Relaxed structures from a DFT study of an uncharged 180° domain wall in an NbOI2-type monolayer of NbOClI (Cl and I on alternate bridges, with the metals paired across Cl)

They can include metastable forms, forms that only their symmetry keeps from distorting, and reference structures, such as a clean host or a free molecule. Many lattices were held, and may come from another functional.

A free-standing sheet (4 Cl, 4 I, 4 Nb and 4 O atoms), relaxed in r2SCAN+rVV10:
16
Lattice="3.8757 0 0 0 14.3539 0 0 0 18" pbc="T T F"
Cl 0.049 0 7.038
Cl 0.049 7.177 7.038
I 0.005 3.588 7.057
I 0.093 10.765 7.057
Nb 0.134 1.465 9
O 1.974 1.507 9
Nb 0.134 5.712 9
O 1.974 5.67 9
Nb 3.84 8.642 9
O 2.001 8.684 9
O 2.001 12.847 9
Nb 3.84 12.889 9
I 0.005 3.588 10.943
I 0.093 10.765 10.943
Cl 0.049 0 10.962
Cl 0.049 7.177 10.962

A free-standing sheet (8 Cl, 8 I, 8 Nb and 8 O atoms), relaxed in r2SCAN+rVV10:
32
Lattice="3.8757 0 0 0 28.7078 0 0 0 18" pbc="T T F"
Cl 0.049 0 7.038
Cl 0.02 7.177 7.042
Cl 0.049 14.354 7.038
Cl 0.079 21.531 7.042
I 0.005 3.588 7.055
I 0.005 10.766 7.055
I 0.094 17.941 7.055
I 0.094 25.12 7.055
Nb 0.134 1.465 9
O 1.974 1.506 9
Nb 0.14 5.71 9
O 1.973 5.659 9
Nb 0.14 8.644 9
O 1.973 8.695 9
O 1.974 12.847 9
Nb 0.134 12.889 9
Nb 3.841 15.819 9
O 2.001 15.86 9
O 2.001 20.013 9
Nb 3.835 20.064 9
O 2.001 23.049 9
Nb 3.835 22.998 9
O 2.001 27.201 9
Nb 3.841 27.243 9
I 0.005 3.588 10.945
I 0.005 10.766 10.945
I 0.094 17.941 10.945
I 0.094 25.12 10.945
Cl 0.049 0 10.962
Cl 0.02 7.177 10.958
Cl 0.049 14.354 10.962
Cl 0.079 21.531 10.958

A free-standing sheet (8 Cl, 8 I, 8 Nb and 8 O atoms), relaxed in r2SCAN+rVV10:
32
Lattice="3.8757 0 0 0 28.7078 0 0 0 18" pbc="T T F"
Cl 0.019 0 7.042
Cl 0.019 7.177 7.042
Cl 0.019 14.354 7.042
Cl 0.019 21.531 7.042
I 0.003 3.588 7.053
I 0.003 10.765 7.053
I 0.003 17.942 7.053
I 0.003 25.119 7.053
Nb 0.14 1.467 9
O 1.973 1.519 9
Nb 0.14 5.71 9
O 1.973 5.658 9
Nb 0.14 8.644 9
O 1.973 8.696 9
O 1.973 12.835 9
Nb 0.14 12.887 9
Nb 0.14 15.821 9
O 1.973 15.873 9
O 1.973 20.012 9
Nb 0.14 20.064 9
Nb 0.14 22.998 9
O 1.973 23.05 9
Nb 0.14 27.241 9
O 1.973 27.189 9
I 0.003 3.588 10.947
I 0.003 10.765 10.947
I 0.003 17.942 10.947
I 0.003 25.119 10.947
Cl 0.019 0 10.958
Cl 0.019 7.177 10.958
Cl 0.019 14.354 10.958
Cl 0.019 21.531 10.958

A free-standing sheet (8 Cl, 8 I, 8 Nb and 8 O atoms), relaxed in r2SCAN+rVV10:
32
Lattice="3.8757 0 0 0 28.7078 0 0 0 18" pbc="T T F"
Cl 0.035 0 7.042
Cl 0.064 7.177 7.042
Cl 0.064 14.354 7.042
Cl 0.035 21.531 7.042
I 0.049 3.588 7.054
I 0.048 10.765 7.054
I 0.049 17.942 7.054
I 0.05 25.119 7.054
O 1.958 1.517 9
Nb 3.792 1.467 9
Nb 0.182 5.71 9
O 2.016 5.66 9
Nb 0.184 8.644 9
O 2.017 8.695 9
O 2.017 12.836 9
Nb 0.184 12.887 9
Nb 0.182 15.821 9
O 2.016 15.871 9
O 1.958 20.014 9
Nb 3.792 20.064 9
O 1.957 23.049 9
Nb 3.791 22.998 9
O 1.957 27.19 9
Nb 3.791 27.241 9
I 0.049 3.588 10.946
I 0.048 10.765 10.946
I 0.049 17.942 10.946
I 0.05 25.119 10.946
Cl 0.035 0 10.958
Cl 0.064 7.177 10.958
Cl 0.064 14.354 10.958
Cl 0.035 21.531 10.958

A free-standing sheet (4 Cl, 4 I, 4 Nb and 4 O atoms), relaxed in PBEsol:
16
Lattice="3.857 0 0 0 14.2922 0 0 0 18" pbc="T T F"
Cl 0.049 0 7.057
I 0.019 3.573 7.076
Cl 0.049 7.146 7.057
I 0.079 10.719 7.076
Nb 0.108 1.463 9
O 1.971 1.52 9
O 1.971 5.626 9
Nb 0.108 5.683 9
Nb 3.847 8.609 9
O 1.984 8.666 9
O 1.984 12.772 9
Nb 3.847 12.829 9
Cl 0.049 0 10.943
I 0.019 3.573 10.924
Cl 0.049 7.146 10.943
I 0.079 10.719 10.924

A free-standing sheet (8 Cl, 8 I, 8 Nb and 8 O atoms), relaxed in PBEsol:
32
Lattice="3.857 0 0 0 28.5844 0 0 0 18" pbc="T T F"
Cl 0.049 0 7.057
I 0.019 3.572 7.076
Cl 0.031 7.146 7.059
I 0.019 10.72 7.076
Cl 0.049 14.292 7.057
I 0.08 17.865 7.076
Cl 0.067 21.438 7.059
I 0.08 25.012 7.076
Nb 0.109 1.463 9
O 1.972 1.519 9
O 1.974 5.619 9
Nb 0.117 5.682 9
Nb 0.117 8.61 9
O 1.974 8.673 9
Nb 0.109 12.829 9
O 1.972 12.773 9
O 1.983 15.811 9
Nb 3.846 15.755 9
O 1.982 19.911 9
Nb 3.838 19.974 9
Nb 3.838 22.902 9
O 1.982 22.965 9
O 1.983 27.066 9
Nb 3.846 27.121 9
Cl 0.049 0 10.943
I 0.019 3.572 10.924
Cl 0.031 7.146 10.941
I 0.019 10.72 10.924
Cl 0.049 14.292 10.943
I 0.08 17.865 10.924
Cl 0.067 21.438 10.941
I 0.08 25.012 10.924

A free-standing sheet (8 Cl, 8 I, 8 Nb and 8 O atoms), relaxed in PBEsol:
32
Lattice="3.857 0 0 0 28.5844 0 0 0 18" pbc="T T F"
Cl 0.027 0 7.059
I 0.014 3.573 7.075
Cl 0.027 7.146 7.059
I 0.014 10.719 7.075
Cl 0.027 14.292 7.059
I 0.014 17.865 7.075
Cl 0.027 21.438 7.059
I 0.014 25.011 7.075
Nb 0.114 1.464 9
O 1.97 1.526 9
O 1.97 5.62 9
Nb 0.114 5.682 9
Nb 0.114 8.61 9
O 1.97 8.672 9
Nb 0.114 12.828 9
O 1.97 12.766 9
Nb 0.114 15.756 9
O 1.97 15.819 9
O 1.97 19.912 9
Nb 0.114 19.974 9
Nb 0.114 22.902 9
O 1.97 22.965 9
Nb 0.114 27.121 9
O 1.97 27.058 9
Cl 0.027 0 10.941
I 0.014 3.573 10.925
Cl 0.027 7.146 10.941
I 0.014 10.719 10.925
Cl 0.027 14.292 10.941
I 0.014 17.865 10.925
Cl 0.027 21.438 10.941
I 0.014 25.011 10.925

A free-standing sheet (8 Cl, 8 I, 8 Nb and 8 O atoms), relaxed in PBEsol:
32
Lattice="3.857 0 0 0 28.5844 0 0 0 18" pbc="T T F"
Cl 0.039 0 7.059
I 0.049 3.573 7.075
Cl 0.059 7.146 7.059
I 0.046 10.719 7.075
Cl 0.059 14.292 7.059
I 0.049 17.865 7.075
Cl 0.039 21.438 7.059
I 0.052 25.011 7.075
O 1.953 1.525 9
Nb 3.811 1.464 9
O 2.002 5.621 9
Nb 0.144 5.682 9
Nb 0.145 8.61 9
O 2.001 8.673 9
Nb 0.145 12.828 9
O 2.001 12.766 9
Nb 0.144 15.756 9
O 2.002 15.817 9
O 1.953 19.913 9
Nb 3.811 19.975 9
Nb 3.81 22.902 9
O 1.954 22.965 9
O 1.954 27.058 9
Nb 3.81 27.121 9
Cl 0.039 0 10.941
I 0.049 3.573 10.925
Cl 0.059 7.146 10.941
I 0.046 10.719 10.925
Cl 0.059 14.292 10.941
I 0.049 17.865 10.925
Cl 0.039 21.438 10.941
I 0.052 25.011 10.925
